PBEsol ΔSCF on r²SCAN+rVV10 geometries gives a surface Co atom (bonded to 9 Co, and to 2 C of the adsorbate; 0.3 Å above the adsorbate-free surface's top heavy atom) beside intact adsorbed CoCp(CO)2 on uncovered (0001) face of cobalt (1.19 nm⁻² coverage) (remark: its lab check passed, but had no case like this; its calibration, in a metal, may not carry over; about the mean of a spin-split line) a BE(Co 2p3/2) relative to the Fermi edge with single-line experimental calibration of 778.20 eV. r²SCAN gives Au_Si at the vacancy-type Frank partial in Si (space group Fd-3m) (Burgers vector 1/3⟨111⟩, line along ⟨110⟩, fault plane (111), core structure: 5/7 ring, with every atom fourfold, one defect per 15.4 Å of line) (remark: this method missed its lab check) a defect–dislocation binding energy at midgap E_F, q = -1 at the core and q = 0 in the bulk, positive for attraction of 2.20 eV, a binding energy to the dislocation in charge state 0 (positive = attractive) of 2.05 eV and a binding energy to the dislocation in charge state -1 (positive = attractive) of 2.31 eV. PW6B95-D3(BJ)//ωB97X-D3(BJ) gives the gas-phase reaction SnH2Cl2 + H2 → SnH3Cl + HCl an enthalpy of reaction at 298 K of 74.8 kJ/mol. rev-vdW-DF2 predicts that the CH2CHCH2 adsorbate on Ir(100) has a net adsorbate charge (Bader partitioning of the electron density) of -0.13 e, an adsorption-induced work function change at a coverage of one adsorbate per 1.19 nm² of -0.55 eV and a top harmonic vibrational frequency of the adsorbed species of 3020 cm-1. r²SCAN ΔSCF on r²SCAN+rVV10 geometries gives a C atom (in a molecule with no bond to the surface; bonded to 3 H and N; one of 4 alike) of intact adsorbed W(NtBu)2(NMe2)2 on β-Si3N4 (0001) facet functionalized with NH2 at 6.0/nm² and NH at 6.0/nm² (0.67 nm⁻² coverage) (remark: its lab check passed, but had no case like this) a C 1s binding energy (referenced to the vacuum level of the adsorbate-free surface, calibrated to one measured line) of 289.96 eV. r²SCAN on HSE06 geometries gives substitutional sulfur on the oxygen site adjacent to substitutional lithium on the zinc site (S_{O}–Li_{Zn}) in O1 Zn1 (charge 0, spin 1/2, about Cs symmetry, nucleus: O with 1 Li at 1.88 Å and 3 Zn at 1.94 to 1.95 Å, 3.17 Å from the atom with the most spin) (remark: this charge is never the stable one; in a test radical the isotropic part was over 25% off the all-electron value) an isotropic part of the ¹⁷O hyperfine tensor of -12.3 MHz and an anisotropic ¹⁷O hyperfine coupling constant b (A∥ = a + 2b) of -10.2 MHz. B2GP-PLYP-D3(BJ)//ωB97X-D3(BJ) predicts that the gas-phase dissociative ionization e⁻ + SiF3(NMe2) → SiF3 + NMe2⁺ (rearranged) + 2 e⁻ (remark: not checked against measurements) has a thermodynamic threshold (T = 0 K) of 10.23 eV. HSE06 gives near-interfacial V_O defect with one S atom added, a-ZrO2 on a-Al2O3 (d_int = 0.1 Å (in a-Al2O3, from interface #1)) (remark: one site in one model) a total spin magnetisation in charge state +4 of 0.00 Bohr magnetons, a d_min of the S atom (bond to O, q = +4) of 1.571 Å and a Q(S) from IAO analysis, charge state +4 of 0.91 e. r²SCAN gives an O atom (bonded to 1 In and 2 Ga; 2.75 Å from the defect) at an O vacancy with one H 2.8 Å away (charge -1; as H on metal; the missing O was bonded to 3 Ga; the metals nearest to the vacant site are Ga at 1.5 Å, Ga at 1.7 Å, Ga at 2.2 Å, Ga at 3.2 Å and Ga at 3.3 Å) in non-crystalline In-Ga oxide of metal composition In:Ga = 1:5 (remark: not checked against measurements; a learned potential made the glass; metals trap two of the electrons, and in HSE06 such forms are almost never as stable as charge +1; without the cell's charged background, about 0.2 eV higher per unit of positive charge; with the core hole its sign may differ) an initial-state ΔBE(O 1s) vs. the O mean in the defect-free film of -0.51 eV and a change in the atom's initial-state O 1s binding energy on introducing the defect of 0.20 eV. r²SCAN molecular dynamics predicts that the recoil ejection of GeBr2 from the surface of bare p(2×2) buckled-dimer (100) surface of germanium modified by adding 12.5 bromine atoms per square nanometer (single trajectory, recoil energy 3.29 eV, whole GeBr2 group kicked along the outward surface normal, 2 Ge–Ge bonds to the surface, group's Ge atom 1.57 Å below the topmost atom, 1.28 nm² cell, 0 K) has a vertical displacement of GeBr2 at 33.32 fs of 0.530 Å, a vertical displacement of GeBr2 at 68.79 fs of 1.01 Å, a vertical displacement of GeBr2 at 116.79 fs of 1.51 Å, a vertical displacement of GeBr2 at 176.79 fs of 2.01 Å, a vertical displacement of GeBr2 at 248.79 fs of 2.52 Å and a vertical displacement of GeBr2 at 326.79 fs of 3.03 Å. PBEsol on rescaled r²SCAN geometries predicts that a free-standing 1.85 nm thick (111) film of ScAl (space group Pm-3m) (19 atomic layers, both faces Al-terminated) (remark: not checked against measurements) has an energy per atom relative to the bulk crystal at 0 K (excess atoms referenced to Al metal) of 0.210 eV/atom and an excess energy per unit nominal surface area at 0 K with metallic aluminum as the reference for surplus atoms of 1.65 J/m2. HSE06 on r²SCAN geometries gives an O atom (bonded to 3 Ga at 1.81 to 1.89 Å) in In-Ga-Zn oxide (amorphous, 1:3:2 metal atomic ratio) (non-defective cell, melt-quench realization 6) (remark: such values missed their lab check; a learned potential made the glass) a ¹⁷O quadrupole coupling constant (C_Q) of 6.12 MHz.